Simulation summary

With DD-r²SCAN, we obtain for Si at the Al position adjacent to Ca at the Al position in wurtzite aluminium nitride (global-minimum configuration found for each charge state) (remark: not checked against measurements) a transition level above valence band (+1/0) of 1.22 eV, a pressure coefficient of the transition level's height above the valence band (+1/0) of 1 meV/GPa and a pressure coefficient of the transition level's depth below the conduction band (+1/0) of 43 meV/GPa.
With HSE06 + a hydrogenic model with r²SCAN's band mass, we obtain for interstitial Au in wurtzite InN (P63mc) (remark: an unsure finite-size correction; a lower state may be missing; spin-orbit coupling matters here, and is left out; less sure for a partly filled d or f shell; this method missed its lab check) a transition level above valence band (+1/0) of 0.68 eV and a transition level below conduction band (+1/0) of 0.00 eV.
Calculations on a F interstitial defect in ordered inverse spinel dizinc stannate (P4₁22, no. 91) with r²SCAN with HSE06 band edges (remark: a lower state may be missing; the host's gap may be too narrow; the carriers probably lie mostly on the host's atoms; the guest may have taken a host atom's site) yield a transition level above valence band (+2/+1) of 1.09 eV, a transition level below conduction band (+2/+1) of 2.18 eV, a transition level above valence band (+1/-1) of 1.63 eV and a transition level below conduction band (+1/-1) of 1.64 eV.
With r²SCAN with HSE06 band edges + a polaron self-interaction correction, we obtain for Be at the Mg position in MgZnO₂ (Pmc2₁, no. 26) (ordered phase of the alloy) (remark: the host's gap may be too narrow) a transition level above valence band (+1/0) of 0.38 eV and a transition level below conduction band (+1/0) of 3.48 eV.
With r²SCAN with HSE06 band edges, we obtain for vanadium at the Ga position in Ga₃AlP₄ (P4̄3m, no. 215) (ordered phase of the alloy) (remark: less sure for a partly filled d or f shell; this method missed its lab check) a transition level above valence band (+1/0) of 0.14 eV, a transition level below conduction band (+1/0) of 2.15 eV, a transition level above valence band (0/-1) of 1.80 eV and a transition level below conduction band (0/-1) of 0.48 eV.
With HSE06 hybrid DFT, we obtain for a Co interstitial defect in magnesium aluminium oxide spinel (Fd3̄m, no. 227) (remark: a lower state may be missing; less sure for a partly filled d or f shell; the host's gap may be too narrow; this method missed its lab check) a transition level above valence band (+3/+2) of 0.92 eV, a transition level below conduction band (+3/+2) of 6.26 eV, a transition level above valence band (+2/+1) of 3.90 eV, a transition level below conduction band (+2/+1) of 3.28 eV, a transition level above valence band (+1/0) of 6.34 eV and a transition level below conduction band (+1/0) of 0.85 eV.
Calculations on Al adatom on free-standing monolayer GaTe with dielectric-dependent range-separated hybrid r²SCAN (remark: the same atoms are lower as another defect; such values missed their lab check) yield a transition level above valence band (+1/0) of 1.95 eV, a transition level below conduction band (+1/0) of 0.88 eV and a transition level relative to the vacuum level (+1/0) of -4.14 eV.
With HISS, we obtain for substitutional Se in diamond (carbon) (total magnetic moment 0 μB for q = 0 and 1 μB for q = -1, metastable configuration at q = 0) (remark: this method missed its lab check) a transition level above valence band (0/-1) of 5.84 eV and a transition level below conduction band (0/-1) of 0.18 eV.